First-principles data

1. •C≡Si3 defect near the interface of SiO2 on polar-face 4H-SiC in model 4, 0.8 Å into the 4H-SiC from interface 2, the C face, (000-1), of 4H-SiC against SiO2, total charge 0, reaction: C• + H2 → C-H + H: HISS + transition-state theory with a kT/h prefactor (remark: one path at one site in one model; the products have a lower arrangement; the same calculation in HSE06 missed its lab check) log10 of the ZPE-corrected reverse rate constant in s⁻¹ at 125 °C 10.1, log10 of the ZPE-corrected reverse rate constant in s⁻¹ at 400 °C 11.5
2. V_O defect in the interface region of a-SiO2 on a-InGaZnO4, interface model 2, 1.8 Å into the amorphous SiO2 from interface 1, total charge 0, reaction: Si-Si + HF → Si-F + H-Si: r2SCAN + transition-state theory with a kT/h prefactor (remark: one path at one site in one model; may include a change elsewhere in the stack; not checked against measurements) log10 of the ZPE-corrected reverse rate constant in s⁻¹ at 125 °C -35.1, log10 of the ZPE-corrected reverse rate constant in s⁻¹ at 400 °C -15.2
3. a Si dangling bond (backed by three Si) near the interface of SiO2 on Si0.75Ge0.25(001) strained to Si, 0.8 Å into the Si0.75Ge0.25 from interface 2, total charge 0, reaction: Si• + H2O → Si-OH + H: LC-ωPBE + transition-state theory with a kT/h prefactor (remark: one path at one site in one model; the bonds that change differ from those named; the released atom ends up bonded, not free; not checked against measurements) log10 of the ZPE-corrected reverse rate constant in s⁻¹ at 125 °C 0.7, log10 of the ZPE-corrected reverse rate constant in s⁻¹ at 400 °C 5.9
4. Si dangling bond back-bonded to two Si and one O near the interface of the HfO2/SiO2/Si(001) stack, 0.5 Å into the Si from interface 4, the lower (001) face of Si against SiO2, total charge +1, reaction: Si-H → bare Si + H in a nearby bond: r2SCAN + transition-state theory with a kT/h prefactor (remark: one path at one site in one model; the same calculation in HSE06 missed its lab check) log10 of the ZPE-corrected reverse rate constant in s⁻¹ at 125 °C 2.5, log10 of the ZPE-corrected reverse rate constant in s⁻¹ at 400 °C 7.0